Simulation summary

Task: estimate the HSE06 result for Ti3O3N2 [C2/c].
Answer: calculated band gap E<sub>g</sub> 1.99 eV

Task: estimate the r2SCAN result for Ti2CoAl3 [Pmm2].
Answer: calculated band gap E<sub>g</sub> 0.00 eV

Task: estimate the HSE06 result for MgAlIO6 [P42nm].
Answer: calculated band gap E<sub>g</sub> 3.48 eV

Task: estimate the HSE06 result for triclinic Lu<sub>17</sub>Al<sub>15</sub>O<sub>48</sub> [P-1, No. 2].
Answer: calculated band gap E<sub>g</sub> 7.37 eV

Task: estimate the r²SCAN+rVV10 result for CdIn4As4Te [P-3m1].
Answer: calculated band gap E<sub>g</sub> 0.00 eV

Task: estimate the r²SCANh result for tetragonal Ga<sub>19</sub>SbAs<sub>20</sub> [I-4, No. 82].
Answer: calculated band gap E<sub>g</sub> 0.58 eV

Task: estimate the HSE06 result for orthorhombic lithium orthotitanate [Cmcm, No. 63].
Answer: calculated band gap E<sub>g</sub> 6.56 eV

Task: estimate the HSE06 result for MoGa6Al7Sb6As7S [R3].
Answer: calculated band gap E<sub>g</sub> 0.32 eV

Task: estimate the HSE06 result for Li4BrCl3 [Pm-3m].
Answer: calculated band gap E<sub>g</sub> 7.29 eV

Q: What does HSE06 give for AgAu2ScGa2O6 [C2/m]?
A: The calculated band gap E<sub>g</sub> is 1.98 eV.

Task: estimate the HSE06+D3 result for CuHgTeBr [Pmma].
Answer: calculated band gap E<sub>g</sub> 1.49 eV

Q: What does DD-RSH-CAM with spin-orbit coupling give for trigonal ordered InSe<sub>0.5</sub>S<sub>0.5</sub> [P3m1, No. 156]?
A: The calculated band gap E<sub>g</sub> is 1.36 eV.